Computed values

amorphous hydrogenated silicon carbonitride (a-SiCN:H) containing 39 at.% hydrogen (Si₃₆N₂₂C₂₈H₅₄ model), one He atom, in the limiting constriction of one cell, whose centre lies 2.11 Å from the nearest atom of the undistorted network, shortest contact 2.24 Å for He···H by r2SCAN on r2SCAN+rVV10 geometries (remark: not checked against measurements; the glass is a bond-switching model) → permeation energy barrier ΔE_perm (top of the easiest pathway through the glass, with the free gas as zero) 0.09 eV, activation energy for diffusion, from the most stable site to the top of the easiest path through the glass 0.09 eV
a-HfO₂ with a surface OH coverage of 6.7 per nm², reaction O-H* + Hf(NEtMe)4 → O-Hf(NEtMe)3* + HNEtMe (Hf(NEtMe)4 = tetrakis(ethylmethylamido)hafnium) at a full inhibitor layer of aniline (bound by aniline + OH* → C6H6N* + H2O; 4.2 per nm²), less one molecule per cell,, at a gas pressure of 10 Pa, in a 1.19 nm² simulation cell by transition-state theory on rev-vdW-DF2//r2SCAN+rVV10 (remark: not checked against measurements; a surface atom is drawn up, over an unknown barrier; an unconfirmed saddle; crowded by its periodic images; one patch of a glass that a learned potential made; with estimated vibrations) → log10 of the net rate per site in s⁻¹ at 150 °C, ignoring competing reactions -10.1, log10 of the net rate per site in s⁻¹ at 250 °C, ignoring competing reactions -8.9, log10 of the net rate per site in s⁻¹ at 350 °C, ignoring competing reactions -8.1
fluorinated anatase TiO2(001), with 4.7 terminal F per nm², etch step HCl(g) → Cl (on 1 Ti) + H (on 1 O) (HCl splitting its H-Cl bond, starting over Ti and O), 1.28 nm² cell by transition-state theory on r2SCAN+rVV10 (remark: not checked against measurements) → log10 of the reaction rate per free site (s⁻¹) from the gas at 1 Torr and 250 °C 4.2, log10 of the reaction rate per free site (s⁻¹) from the gas at 1 Torr and 600 °C 3.9, log10 of the unimolecular rate constant in s⁻¹ at 25 °C, adsorbed state to transition state 10.8, log10 of the unimolecular rate constant in s⁻¹ at 250 °C, adsorbed state to transition state 11.7, log10 of the unimolecular rate constant in s⁻¹ at 600 °C, adsorbed state to transition state 12.1
Al in place of Zn at the 180° domain wall on (10-10) in wurtzite ZnO, the zigzag inversion boundary IDB*, charge +1, one defect per 101 Å² of wall, wall moving held flat by HSE06 on r2SCAN+rVV10 geometries (remark: not checked against measurements; uncorrected for its images' field, which can attract the wall) → Ea for the wall step through the defect, easier direction 1.445 eV, activation energy for the domain wall to step through the defect (harder direction) 1.590 eV, ΔE_barrier for the DW to pass the defect, overall, easier direction 1.592 eV, highest overall energy barrier for domain-wall motion past the defect in the harder direction 1.596 eV
loss of one H atom from adsorbed CH₂C(CH)CH₂ to the surface, forming CH₂C(C)CH₂* and H*, on Si-terminated MoSi₂(112) in the tetragonal phase by RPBE//rev-vdW-DF2 → activation energy (Ea) relative to the adsorbed reactant state 1.13 eV
N at the coincidence interface of Cu(111) with N-terminated WC-type TaN(0001), area per solute 0.66 nm², supercell with 4:3 surface cells, rotation angle 30°, in-plane strains in TaN of -0.6% and -0.6% by r²SCAN (remark: this method missed its lab check; an idealized interface, with no sites tried inside the TaN; the fracture surfaces are metastable) → Rice-Wang change in work of separation per solute atom, solute on the TaN fracture surface (negative if embrittling) -0.90 eV, change in Griffith work of interfacial separation due to the solute, per unit area, solute on the TaN free surface after cleavage -0.22 J/m2
amorphous multicomponent oxide with In, Ga and Zn cations in a mole ratio of 1:3:2, Zn atom (bonded to 5 O; 2.86 Å from the defect) at interstitial H (charge +1; as a hydroxyl; nearest metals Ga at 2.4 Å, Zn at 2.6 Å, In at 2.6 Å, Ga at 2.7 Å and Zn at 2.9 Å) by LAK on r2SCAN geometries (remark: such values missed their lab check; a learned potential made the glass) → C_Q(⁶⁷Zn) 22.1 MHz
the reactant complex of the gas-phase reaction Al(CH3)3 + cyclo[OSiH2OSiH2OSiH2OSiH2] → Al(OSiH2OSiH2OSiH2OSiH2CH3)(CH3)2, singlet; second reactant: a molecular model of a siloxane ring of four Si; surface modeled: silica by PBE0-D3(BJ)//ωB97X-D3(BJ) (remark: not checked against measurements) → enthalpy minus the summed enthalpies of the isolated reactants, all at 298 K -58.1 kJ mol⁻¹
OsSi in Pm3̄m, osmium self-interstitial (Osᵢ), osmium split-interstitial pair centered on an osmium lattice site, approx. ⟨01-1⟩-oriented by RPBE + dilute-defect thermodynamics (remark: not checked against measurements; uses lower magnetic states in which it wasn't relaxed) → effective formation energy at 300 °C in the stoichiometric crystal 7.87 eV, apparent activation energy of defect formation at 300 °C for a 0.2 at.% Os excess 6.91 eV, apparent activation energy of defect formation at 300 °C for a 0.2 at.% Si excess 8.84 eV
Bi₃Ba₄ in I4̄3d, crystal structure from r2SCAN by HSE06 (remark: without dispersion, so weakly bound layers or chains may lie too far apart) → product of bulk resistivity and electron mean free path, ρ₀λ, for constant mean free path 44.3 ×10⁻¹⁶ Ω m²
GaN, molybdenum substitutional on gallium (MoGa), in the q = +3 charge state by PBEsol (partly with r2SCAN force constants) + T-matrix (remark: not checked against measurements; the defect's scattering is probably a little low; a weak resonance can come from the cell's size; from a small supercell, whose images affect the defect strongly) → resonance frequency for phonon scattering 7.4 THz
stack of MoSe2, MoSe2 and WSe2 (bottom to top) in AbA BcB AbA stacking, stacking order: bottom → top, anions: uppercase, in-plane lattices: strained to match by optB86b-vdW (remark: not checked against measurements) → lattice parameter 3.293 Å, interlayer adhesion energy per interface 24.95 meV/Å², ΔV (top vacuum − bottom vacuum) 39.1 mV, out-of-plane polarization P_2D (positive upward) 0.346 pC/m
AlMe3 adsorbed on fluorinated rutile GeO2(110), with 5.6 terminal F and 5.6 bridging F per nm², coverage 0.93 per nm², reacted: split into AlCH3 (on F and O) and C2H6 (unbound), 2 Al-C bonds opened and 1 C-C bond formed by r2SCAN+rVV10 (remark: not checked against measurements; electrons probably enter the slab's conduction band, so it's sensitive to the cell and method; depends on the slab's thickness) → reactive adsorption energy (against half a free Al2Me6 molecule) -1.59 eV
dissociation of adsorbed CH₂CNHCH₂ into adsorbed CH₂CNHCH and H on Rh(111) by optB88-vdW//rev-vdW-DF2 (remark: the same calculation in rev-vdW-DF2 missed its lab check) → activation energy (Ea) relative to the adsorbed reactant state 0.74 eV
gas-phase reaction GaF(OH)2 → Ga(OH)2 + F by a collision-limit estimate on PBE0-D3(BJ) (remark: not checked against measurements) → log10 of an upper bound on the high-pressure rate constant in s⁻¹ at 200 °C -38.5, log10 of an upper bound on the high-pressure rate constant in s⁻¹ at 300 °C -28.8, log10 of an upper bound on the high-pressure rate constant in s⁻¹ at 400 °C -22.0
Cu in Fm3̄m, substitutional Mg-F pair (both on Cu sites), 108-site supercell, pair separation 4.25 Å, lattice-site separation 4.37 Å, 2 common host neighbors by RPBE on rescaled r2SCAN geometries (remark: the same calculation in r2SCAN missed its lab check on indium's pairs in Cu and Ag) → binding energy (positive for attraction) 0.011 eV
an adlayer of atomic C on Si-terminated C54-TiSi2(111), 1.36 nm² cell by rev-vdW-DF2 (remark: the surface itself rearranges) → work function at an adsorbate density of 11.7 nm⁻² 4.87 eV, mean Bader charge per adsorbate at 11.7 per nm² -2.26 e
a-SiO₂ with a surface OH coverage of 4.1 per nm², reaction [C2H2N3]* + Ru(EtCp)2 → EtCp* + [C2H2N3]Ru(EtCp) (Ru(EtCp)2 = bis(ethylcyclopentadienyl)ruthenium) at a full inhibitor layer of 1,2,4-triazole (bound by triazole + OH* → C2H2N3* + H2O; 3.4 per nm²), less one molecule per cell,, A = 1.45 nm² per cell by r2SCAN+rVV10 (remark: not checked against measurements; one patch of a glass that a learned potential made; the slab has a lower form) → net reaction energy with reactants and products at infinite separation 2.63 eV
amorphous multicomponent oxide with In, Ga and Zn cations in a mole ratio of 2:1:1, Zn atom (bonded to 4 O; 2.42 Å from the defect) at interstitial H (charge +1; as a hydroxyl; nearest metals Zn at 2.2 Å, Ga at 2.4 Å, Zn at 2.4 Å, In at 2.6 Å and In at 2.8 Å) by r²SCAN (remark: not checked against measurements; a learned potential made the glass; without the cell's charged background, about 0.2 eV higher per unit of positive charge; with the core hole its sign may differ) → initial-state ΔBE(Zn 1s) vs. the Zn mean in the defect-free film 0.10 eV, initial-state chemical shift of the Zn 1s XPS binding energy from the same atom's defect-free value 0.40 eV
gaseous LaOF, name: fluorooxolanthanum by CCSD(T)//ωB97X-D3(BJ) (remark: not checked against measurements; the ion may have a lower form) → adiabatic electron affinity 0.79 eV, VDE of the anion 0.93 eV
a-Al₂O₃ with a surface OH coverage of 7.2 per nm², reaction O-H* + SiMe2Cl2 → O-SiMe2Cl* + HCl (SiMe2Cl2 = dichlorodimethylsilane), at a gas pressure of 10 Pa, in a 1.11 nm² simulation cell by transition-state theory on HSE06-D3(BJ)//r2SCAN+rVV10 (remark: r2SCAN+rVV10 missed its lab check on sticking probabilities; one patch of a glass that a learned potential made; the adsorbed product is no minimum; the slab has a lower form) → log10 of the net rate per site in s⁻¹ at 150 °C, ignoring competing reactions 4.4, log10 of the net rate per site in s⁻¹ at 250 °C, ignoring competing reactions 4.3, log10 of the net rate per site in s⁻¹ at 350 °C, ignoring competing reactions 4.3, log10 of the net rate per site in s⁻¹ at 450 °C, ignoring competing reactions 4.2
clean (110) surface of molybdenum, reaction [C5H14NSi]* + SiH2(NEt2)2 → NEt2* + [C5H14NSi]SiH2(NEt2)* (SiH2(NEt2)2 = bis(diethylamino)silane) at a full inhibitor layer of (dimethylamino)trimethylsilane (bound by SiMe3(NMe2) → SiC5H14N* + ½ H2; 2.0 per nm²), A = 1.54 nm² per cell by optB88-vdW//r2SCAN+rVV10 (remark: not checked against measurements; from a constrained structure, not a true saddle) → apparent activation energy relative to the separated reactants 2.67 eV, activation energy Ea referenced to the adsorbed state 3.46 eV
gas-phase ion-pair formation e⁻ + Mo(O)EtCl → MoOCl⁻ + C2H5⁺ + e⁻ by PBE0-D3(BJ)//ωB97X-D3(BJ) (remark: not checked against measurements; a ground state's spin is unsure) → thermochemical reaction threshold ΔE(0 K) 9.36 eV
rutile-structured TiO₂ with Ti-site co-substitution of 2 Zn and 4 Ta per 12-f.u. supercell, lowest arrangement found, stress-free, space group Cmm2 by DD-PBE0 on r2SCAN+rVV10 geometries (remark: not checked against measurements) → theoretical energy band gap 3.75 eV
the aqueous conversion of [Co(C2H7NO)(H2O)4]³⁺ (octahedral, singlet, ligand bound by 1 alcohol OH and 1 amine N, protonated at coordinated alcohol O) to [Co(C2H7NO)(H2O)5]³⁺ (octahedral, singlet, ligand bound by 1 amine N, protonated at alcohol O), balanced by liquid water; ligand, in any protonation state: ethanolamine by ωB97M-V/SMD//B3LYP-D4 with no outer waters (remark: not checked against measurements) → standard Gibbs energy difference (products − reactants) at 25 °C 22.2 kJ mol⁻¹
gas-to-solid reaction forming one NbSi₂(s) from NbF₅(g) and 13/2 SiH₃Cl(g), with 5/4 SiF₄(g), 13/4 SiH₂Cl₂(g) and 13/2 H₂(g) as by-products by ωB97M(2) with measured sublimation enthalpies and rev-vdW-DF2's formation energy of the solid (remark: the same calculation in ωB97M-V missed its lab check) → ΔH(298 K) of reaction -4.93 eV
amorphous WO3 with 4.1 OH per nm² (a model of tungsten's native oxide), carrying the product of Mo(CO)6 → Mo(CO)5* + CO, reaction Mo(CO)5* + H2 → Mo(CO)5(H2) (which leaves the surface), at a gas pressure of 10 Pa, in a 1.46 nm² simulation cell by transition-state theory on HSE06-D3(BJ)//r2SCAN+rVV10 (remark: not checked against measurements; one patch of a glass that a learned potential made; the precursor's own reaction is doubtful) → activation energy for reaction out of the adsorbed state from the Arrhenius equation at 250 °C 0.53 eV, decadic logarithm of the rate coefficient in s⁻¹ for reaction out of the adsorbed state at 250 °C 6.5, log10(k_−1/s⁻¹) for the reverse step at 250 °C 9.4, log10 k in s⁻¹ for the product desorption step at 250 °C 11.9, base-10 logarithm of the reactive sticking coefficient, 250 °C -5.9
monoclinic ZrO₂, zirconium vacancy paired with hydrogen in an interstitial position (V_Zr–Hᵢ), charge -3, atom: Zr with 7 O at 1.95 to 2.38 Å, 3.0 Å from the defect by PBEsol ΔSCF on r2SCAN geometries (remark: such values missed their lab check, which had only other elements) → change in zirconium 3d binding energy from its perfect-crystal value -0.81 eV
the reaction Ta(CH3)3Cl2* + Al* → Ta(CH3)3Cl* + AlCl* on Al-terminated Al3Ta(110) by harmonic transition-state theory on RPBE//rev-vdW-DF2 (remark: the path may rise further; only an estimate, as no saddle converged) → log10 of the reverse rate constant in s⁻¹ at 300 °C, per site at unit coverages 3.1
Ni(CH3N(CH2)CH2CH(CH3)O) adsorbed on Ni-terminated δ-Ni2Si(100) (axes b < a < c) by rev-vdW-DF2 → shortest adsorbate-to-substrate Ni–Si bond distance 2.36 Å, shortest adsorbate-surface Ni-Ni bond length 2.43 Å, shortest adsorbate-to-substrate O–Si bond distance 1.76 Å, shortest adsorbate-to-substrate O–Ni bond distance 2.00 Å, d(Ni–C) in the adsorbate 1.93 Å, d(Ni–N) in the adsorbate 1.99 Å
gaseous InMe(NMe2), name: (dimethylamido)(methyl)indium by ωB97M-V without VV10//ωB97X-D3(BJ) (remark: not checked against measurements) → isotropic static electronic polarizability 14.6 Å^3
an intermediate of the gas-phase ligand exchange RuCl2(CO)3 + AlH3 → RuHCl(CO)3 + AlH2Cl, singlet, with both the old and the new bonds by ωB97X-D3(BJ) → Al-Cl internuclear distance for the bond formed in going from reactants to products 2.23 Å, Al–Cl Mayer BO (bond made in the reaction) 0.72